Simulation summary

- alpha-Al2O3 (R-3c, rhombohedral), Cu(i)–Zn(Al), charge state 0: r²SCAN Q_Al (Bader, single atom at r = 0.2 Å from the defect centre) 2.48 e, avg. Bader charge (3 O sites, 1.7 Å from defect center) -1.64 e, avg. Bader charge (3 O sites, 2.3 Å from defect center) -1.62 e, avg. Bader charge (3 O sites, 3.4 Å from defect center) -1.58 e, avg. Bader charge (3 O sites, 4.1 Å from defect center) -1.66 e, Q_Al (Bader, single atom at r = 4.7 Å from the defect centre) 2.51 e
- hydroxylated anatase TiO2(001) at a terminal OH coverage of 4.7 nm⁻², Al atom (in C4H10AlO; bonded to O and C, and to 2 O of the surface) of the adsorbed product of the step O-H* + AlMe2(OiPr) → O-AlMe(OiPr)* + CH4, adsorbed at a surface density of 0.78 × 10¹⁴ per cm²: r2SCAN on r2SCAN+rVV10 geometries (remark: the real surface's full reconstruction is left out; the product may have lower forms) Al Bader charge (ground state) 2.42 e, q_Bader(Al) with the core hole (hole charge included) 2.77 e, core-hole-induced increase in the adsorbate's Bader electron count (overestimates CT) 0.27
- bare, unpassivated (10-10) AlN, surface Al atom (bonded to 3 N, and to F of the adsorbate; 0.1 Å below the adsorbate-free surface's top heavy atom) beside reacted hexafluoroacetylacetone (enol) (split into C5H2F5O2 (on Al and N) and F (on Al)), adsorbed at a surface density of 1.08 × 10¹⁴ per cm²: r2SCAN on r2SCAN+rVV10 geometries (remark: other products may be lower) Al Bader charge (ground state) 2.40 e, q_Bader(Al) with the core hole (hole charge included) 2.66 e
- cubic Y2O3 (Ia-3), Al on Y's site next to F on O's site, charge +1, on the Y site with 6 O at 2.25 to 2.33 Å, atom: Al with 4 O at 1.82 to 1.88 Å, part of the defect: r²SCAN net Bader charge on Al in the ground state 2.48 e
- clean Cu(111), Al atom (in CH3Al; bonded to C, and to 3 Cu of the surface) of the adsorbed product of the step AlMe2* → AlMe* + Me* (earlier: AlMe3 monomer dissociates at its bond to Me), adsorbed at a surface density of 1.14 × 10¹⁴ per cm²: r2SCAN on r2SCAN+rVV10 geometries (remark: the product may have lower forms) Al Bader charge (ground state) 1.74 e, q_Bader(Al) with the core hole (hole charge included) 0.70 e, core-hole-induced increase in the adsorbate's Bader electron count (overestimates CT) 1.87
- amorphous Al2O3 between Mo(110) electrodes, Al atom (bonded to 5 O at 1.80 to 1.99 Å; 5.0 Å into the amorphous Al2O3 from the electrode's outer plane) in a stack: r²SCAN (remark: one small model of the interface; the stack has a lower, rebuilt form) Al Bader charge (ground state) 2.58 e, electron gain Δn at the core-hole site (bands within ~1 eV of EF) 0.05
- Si0.5Ge0.5(100)(2×1) surface with one chlorine atom bonded to each end of every dimer, Al atom (in C4H10AlO; bonded to O and C, and to Cl of the surface) of reacted AlMe2(OiPr) (split into C4H10AlClO (with Cl from the slab, with no bond to the surface) and CH3 (on Ge)), adsorbed at a surface density of 0.82 × 10¹⁴ per cm²: r2SCAN on r2SCAN+rVV10 geometries (remark: one random arrangement of the alloy; other products may be lower) Al Bader charge (ground state) 2.33 e, q_Bader(Al) with the core hole (hole charge included) 2.48 e, core-hole-induced increase in the adsorbate's Bader electron count (overestimates CT) 0.36
- TiN(111) with NH adsorbed at 100% of the lattice positions that the next N atoms would occupy, Al atom (in AlCl2; bonded to 2 Cl, and to 2 N of the surface) of the adsorbed product of the step N-H* + AlCl3 → N-AlCl2* + HCl, adsorbed at a surface density of 1.08 × 10¹⁴ per cm²: r2SCAN on r2SCAN+rVV10 geometries (remark: an idealized termination; the product may have lower forms) Al Bader charge (ground state) 2.40 e, q_Bader(Al) with the core hole (hole charge included) 2.54 e, core-hole-induced increase in the adsorbate's Bader electron count (overestimates CT) 0.62